First-principles data

- the aqueous conversion of [Cd(C6H5O7)(OH)(H2O)]²⁻ (roughly trigonal bipyramidal, singlet, ligand bound by 1 alcohol OH and 2 carboxyl O, protonated at coordinated alcohol O) to [Cd(C6H5O7)(OH)]²⁻ (tetrahedral, singlet, ligand bound by 1 alcohol OH and 2 carboxyl O, protonated at coordinated alcohol O), balanced by liquid water; ligand, in any protonation state: citrate: r2SCAN-D4/SMD//B3LYP-D4 with no outer waters (remark: not checked against measurements) standard Gibbs energy change at 25 °C 1.7 kJ mol⁻¹
- aqueous conversion of [Co(C7H5O2)(H2O)5]⁺ (octahedral, quartet, ligand bound by 1 carboxyl O) to [Co(C7H5O2)(H2O)4]⁺ (octahedral, quartet, ligand bound by 2 carboxyl O), balanced by liquid water; ligand, in any protonation state: benzoate: PBE0-D3(BJ)/SMD//B3LYP-D4 with no outer waters (remark: not checked against measurements) standard Gibbs energy change at 25 °C -2.5 kJ mol⁻¹
- the aqueous conversion of [MoO(H2PO4)(OH)2(H2O)2] (distorted octahedral, doublet, ligand bound by 1 phosphoryl O, protonated at phosphoryl O ×2) to [MoO(H2PO4)(OH)2(H2O)] (square pyramidal, doublet, ligand bound by 1 phosphoryl O, protonated at phosphoryl O ×2), balanced by liquid water; ligand, in any protonation state: phosphate: PBE0-D3(BJ)/SMD//B3LYP-D4 with no outer waters (remark: not checked against measurements) standard Gibbs energy change at 25 °C -0.7 kJ mol⁻¹
- aqueous conversion of [TeF3(OH)] (seesaw, singlet) to [TeF3(OH)(H2O)2] (pentagonal pyramidal, singlet), balanced by liquid water: LC-ωPBE-D3(BJ)/SMD//B3LYP-D4 with no outer waters (remark: not checked against measurements) standard Gibbs energy change at 25 °C 31.2 kJ mol⁻¹
- aqueous conversion of [TiO(C2H4NO2)2(OH)2]²⁻ (distorted octahedral, singlet, ligand bound by 2 amine N and 1 carboxyl O) to [TiO(C2H4NO2)2(OH)2]²⁻ (octahedral, singlet, ligand bound by 1 amine N and 2 carboxyl O), ligand, in any protonation state: glycinate: ωB97M-V/SMD//B3LYP-D4 with no outer waters (remark: not checked against measurements) standard Gibbs energy change at 25 °C -3.4 kJ mol⁻¹
- aqueous conversion of [Pb(SO4)2(H2O)3]²⁻ (roughly square pyramidal, singlet, ligand bound by 2 sulfuryl O) to [Pb(SO4)2(H2O)2]²⁻ (seesaw, singlet, ligand bound by 2 sulfuryl O), balanced by liquid water; ligand, in any protonation state: sulfate: r2SCAN-D4/SMD//B3LYP-D4 with no outer waters (remark: not checked against measurements) standard Gibbs energy change at 25 °C -13.0 kJ mol⁻¹
- aqueous conversion of [Ca(C6H5O2)(H2O)5]⁺ (pentagonal bipyramidal, singlet, ligand bound by 1 phenolic O and 1 phenolic OH, protonated at coordinated phenolic O) to [Ca(C6H5O2)(H2O)6]⁺ (dodecahedral, singlet, ligand bound by 1 phenolic O and 1 phenolic OH, protonated at coordinated phenolic O), balanced by liquid water; ligand, in any protonation state: catecholate: r2SCAN-D4/SMD//B3LYP-D4 with no outer waters (remark: not checked against measurements) standard Gibbs energy change at 25 °C 2.1 kJ mol⁻¹
- aqueous conversion of [Mn(C2H6O7P2)(H2O)4]⁺ (octahedral, quintet, ligand bound by 2 phosphoryl O, protonated at alcohol O and phosphoryl O ×2) to [Mn(C2H7O7P2)(OH)(H2O)3]⁺ (octahedral, quintet, ligand bound by 2 phosphoryl O, protonated at alcohol O and phosphoryl O ×3), balanced by liquid water; ligand, in any protonation state: 1-hydroxyethane-1,1-diphosphonate: PBE0-D3(BJ)/SMD//B3LYP-D4 with no outer waters (remark: not checked against measurements) standard Gibbs energy change at 25 °C 5.6 kJ mol⁻¹